Calculated properties

With r2SCAN+U, we obtain for trigonal NiGeIrO6 (space group No. 163) a mean Ni Bader volume of 9.1 Å3, a mean Ge Bader volume of 6.0 Å3, a mean Ir Bader volume of 10.6 Å3 and a mean O Bader volume of 11.2 Å3.